Simulation summary

formula & system & functional & remark & result \\
\hline
BCl$_{3}$ adsorbed on monolayer MoSe$_{2}$ (freestanding) & undissociated, 0.66 molecules/nm² & ωB97M-V//r2SCAN+rVV10 & not checked against measurements & adsorption energy (negative if bound) -0.44 eV \\
SiMe3Cl adsorbed on hydroxylated α-Al2O3(1-102), with 4.1 terminal OH and 4.1 bridging OH per nm² & undissociated, 0.82 molecules/nm² & r2SCAN+rVV10 & not checked against measurements; at best metastable, as a reacted form is lower in r2SCAN+rVV10 & adsorption energy (negative if bound) -0.56 eV \\
CH$_{3}$CH$_{2}$I(ads) on Ru(0001) at a preadsorbed TMM coverage of 2.9 nm⁻² & 1.02 nm² cell, tmm: trimethylenemethane & optB88-vdW//rev-vdW-DF2 & the same calculation in rev-vdW-DF2 missed its lab check on clean surfaces & adsorption energy E$_{ads}$ (negative = bound) -0.47 eV \\
NH$_{3}$ on O-precovered Ir(111) (9.7 O/nm²) & supercell area of 1.03 nm² & rev-vdW-DF2 & this method missed its lab check on clean surfaces; the layer rearranges into a higher form than its reference, and a lower one may exist; the search may have missed a lower arrangement of the layer & adsorption energy E$_{ads}$ (negative = bound) -1.19 eV; adsorption energy penalty vs. the clean surface (positive = weaker binding) 0.12 eV \\
CH$_{3}$ on Co/Si-terminated CoSi(100) with 3.4 preadsorbed CO per nm² & supercell area of 1.17 nm² & RPBE//rev-vdW-DF2 & the same calculation in rev-vdW-DF2 missed its lab check on clean surfaces & adsorption energy E$_{ads}$ (negative = bound) -1.90 eV; adsorption energy penalty vs. the clean surface (positive = weaker binding) -0.12 eV \\
SiH3Br adsorbed on Si/Ti-terminated C54-TiSi2(131) (axes a < b < c) & - & rev-vdW-DF2 & this method missed its lab check; some starts fell apart, so it may be short-lived & adsorption energy E$_{ads}$ (negative = bound) -1.68 eV; formation energy E$_{f}$ with respect to gaseous SiH$_{4}$, HBr and H$_{2}$ -2.42 eV \\
SiH$_{2}$Cl$_{2}$ adsorbed on the PF$_{3}$-precovered Si-terminated CoSi$_{2}$(111) surface (1.8 PF$_{3}$/nm²) & supercell area of 1.12 nm² & RPBE//rev-vdW-DF2 & the same calculation in rev-vdW-DF2 missed its lab check on clean surfaces & adsorption energy E$_{ads}$ (negative = bound) 0.19 eV; adsorption energy penalty vs. the clean surface (positive = weaker binding) 0.01 eV \\
acetic acid adsorbed on AlN(10-10), with one F on each top Al and one H on each top N & undissociated, 1.08 molecules/nm² & r2SCAN+rVV10 & not checked against measurements & adsorption energy (negative if bound) -0.91 eV \\
SiCl$_{2}$ adsorbate on Si-terminated Mo$_{3}$Si(110) bearing 14.8 F atoms nm⁻² & supercell area of 1.35 nm² & rev-vdW-DF2 & this method missed its lab check on clean surfaces; the surface itself rearranges; the layer rearranges into a lower form than its reference; the layer has a lower arrangement that the search missed; may include a further rebuilding of the surface & adsorption energy E$_{ads}$ (negative = bound) -1.58 eV \\
Ni(iPr-dad)2 adsorbed on Al/Ni-terminated NiAl(110) precovered with 8.5 H per nm² & 1.64 nm² cell, iPr-dad: 1,4-diisopropyl-1,4-diazabutadiene & r2SCAN+rVV10//rev-vdW-DF2 & the same calculation in rev-vdW-DF2 missed its lab check on clean surfaces & adsorption energy E$_{ads}$ (negative = bound) -1.01 eV; adsorption energy penalty vs. the clean surface (positive = weaker binding) 0.21 eV \\
AlH(CH$_{3}$)Cl adsorbed on Al/Cu-terminated η2-CuAl (001) (b < c < a axis convention) & - & r2SCAN+rVV10//rev-vdW-DF2 & the same calculation in rev-vdW-DF2 missed its lab check & adsorption energy E$_{ads}$ (negative = bound) -2.27 eV; formation energy taking Al(s), CH$_{4}$(g), HCl(g) and H$_{2}$(g) as the reference states -2.22 eV \\
HN(CH$_{3}$)$_{2}$ adsorbed on the Al/Ru-terminated RuAl(110) surface & - & optB88-vdW//rev-vdW-DF2 & the same calculation in rev-vdW-DF2 missed its lab check & adsorption energy E$_{ads}$ (negative = bound) -1.30 eV; formation energy E$_{f}$ with respect to gaseous CH$_{4}$, NH$_{3}$ and H$_{2}$ 0.58 eV \\
iPrOH adsorbed on fluorinated anatase TiO2(101), with 5.2 terminal F and 5.2 bridging F per nm² & undissociated, 0.86 molecules/nm² & HSE06-D3//r2SCAN+rVV10 & not checked against measurements & adsorption energy (negative if bound) -0.58 eV \\
SiH$_{3}$N(CH$_{3}$)$_{2}$ adsorbate on the Si-terminated (011) surface of PtSi (axis setting b < a < c) precovered with 15.8 Si atoms per nm² & supercell area of 1.58 nm² & optB88-vdW//rev-vdW-DF2 & the same calculation in rev-vdW-DF2 missed its lab check on clean surfaces; the surface itself rearranges; the search may have missed a lower arrangement of the layer & adsorption energy E$_{ads}$ (negative = bound) -1.20 eV; adsorption energy penalty vs. the clean surface (positive = weaker binding) 0.23 eV \\
CF$_{2}$ on mono-Br-terminated Si(100)-(2×1), both dimer atoms carrying one Br each & undissociated, 0.85 molecules/nm² & rev-vdW-DF2//r2SCAN+rVV10 & not checked against measurements; at best metastable, as a reacted form is lower in r2SCAN+rVV10 & adsorption energy (negative if bound) -0.13 eV \\
N$_{2}$ adsorbed on the Si-terminated (112) surface of tetragonal WSi$_{2}$ precovered with Si at 14.5 nm⁻² & supercell area of 1.24 nm² & rev-vdW-DF2 & this method missed its lab check on clean surfaces; the surface itself rearranges; the layer rearranges into a lower form than its reference; an adsorbed state may be short-lived; the search may have missed a lower arrangement of the layer & adsorption energy E$_{ads}$ (negative = bound) -0.31 eV; adsorption energy penalty vs. the clean surface (positive = weaker binding) -0.19 eV \\
OH adsorbed on GaN(0001) with 3/4 of the surface Ga atoms capped by H & undissociated, 0.95 molecules/nm² & RPBE-D3//r2SCAN+rVV10 & not checked against measurements; a self-trapped state could be lower; the gap nearly closes, so it's sensitive to the cell and method; the slab has an unscreened polarization field; at best metastable, as a reacted form is lower in r2SCAN+rVV10; a bond of the surface opens & adsorption energy (negative if bound) -1.98 eV \\
iPrOH adsorbed on fluorinated rutile SnO2(110), with 4.7 terminal F and 4.7 bridging F per nm² & undissociated, 0.78 molecules/nm² & ωB97M-V//r2SCAN+rVV10 & not checked against measurements; depends on the slab's thickness & adsorption energy (negative if bound) -1.02 eV \\
atomic I adsorbed on Al-terminated γ-TiAl(110) precovered with 17.5 Al per nm² & supercell area of 1.37 nm² & rev-vdW-DF2 & this method missed its lab check on clean surfaces & adsorption energy E$_{ads}$ (negative = bound) -2.98 eV; adsorption energy penalty vs. the clean surface (positive = weaker binding) -0.39 eV \\
Mo(CH2CHCH2)Cp(CO)2 adsorbed on Mo(321) precovered with 1.8 (Cp) per nm² & supercell area of 1.67 nm² & optB88-vdW//rev-vdW-DF2 & the same calculation in rev-vdW-DF2 missed its lab check on clean surfaces; an adsorbate's ring lies on the surface, and has nearly left its metal; it may split as it lands & adsorption energy E$_{ads}$ (negative = bound) -4.78 eV \\
Zr(CH3O)(MeCp)2(CH3) adsorbed on Si-terminated ZrSi2(021) (axes c < a < b) & - & RPBE//rev-vdW-DF2 & the same calculation in rev-vdW-DF2 missed its lab check & adsorption energy E$_{ads}$ (negative = bound) 0.06 eV; formation energy taking Zr(s), CH$_{4}$(g), H$_{2}$O(g) and H$_{2}$(g) as the reference states 13.61 eV \\
SiCl$_{2}$I$_{2}$ on the Ni/Si-terminated NiSi(010) surface (b < a < c setting) & - & RPBE//rev-vdW-DF2 & the same calculation in rev-vdW-DF2 missed its lab check & adsorption energy E$_{ads}$ (negative = bound) 0.32 eV; formation energy referenced to gas-phase HCl, SiH$_{4}$, HI and H$_{2}$ -2.17 eV \\
HBr/a-Si$_{3}$N$_{4}$ (4.3 F nm⁻², 4.3 NH nm⁻²) & undissociated, 0.86 molecules/nm² & rev-vdW-DF2//r2SCAN+rVV10 & not checked against measurements; one small patch, and a learned potential made the glass; the surface is metastable, as it has a lower form; at best metastable, as a reacted form is lower in r2SCAN+rVV10 & adsorption energy (negative if bound) -0.37 eV \\
H2 adsorbed on Rh(111) precovered with 4.0 CHC per nm² & 1.01 nm² cell & RPBE//rev-vdW-DF2 & the same calculation in rev-vdW-DF2 missed its lab check on clean surfaces; the surface itself rearranges; an adsorbed state may be short-lived & adsorption energy E$_{ads}$ (negative = bound) -0.02 eV \\